Computed values

formula	space group	system	functional	remark	result
intermetallic SrCu2Ga	R-3m, rhombohedral	-	LDA	-	D(E) averaged from about 0.4 eV below to about 0.4 eV above EF 0.440 states/eV per atom
intermetallic LiYCu4	F-43m, cubic	copper-site iron (FeCu), 1 out of 16	vdW-DF	-	D(E) averaged from about 0.4 eV below to about 0.4 eV above EF 0.572 states/eV per atom; spin polarization near the Fermi level -12.27 %; net magnetic moment of the simulation cell (spin only) 2.029 μB; maximum site-projected spin moment 2.193 μB
body-centered cubic Nb	-	hafnium on a lattice site (HfNb), 1 out of 32	PBEsol	doubtful	D(E) averaged from about 0.4 eV below to about 0.4 eV above EF 1.366 states/eV per atom
Hf2SSe2Te	Pm, monoclinic	-	LDA	-	D(E) averaged from about 0.4 eV below to about 0.4 eV above EF 0.132 states/eV per atom
Hf2Zr2C3N	C2/m, monoclinic	zirconium-site niobium (NbZr), doped with 25% niobium, biaxially strained by +0.8% in the ordered crystal's own (10-10) plane	PBE	-	D(E) averaged from about 0.4 eV below to about 0.4 eV above EF 0.250 states/eV per atom
intermetallic Pt2Bi3	P6_3/mmc, hexagonal	-	LDA	-	D(E) averaged from about 0.4 eV below to about 0.4 eV above EF 0.486 states/eV per atom
HfZrNbN3	Imm2	Ta substituting for Nb, 20% Ta	revPBE	-	D(E) averaged from about 0.4 eV below to about 0.4 eV above EF 0.329 states/eV per atom
IrCS4	P2_1/c, monoclinic	-	WC	-	D(E) averaged from about 0.4 eV below to about 0.4 eV above EF 0.133 states/eV per atom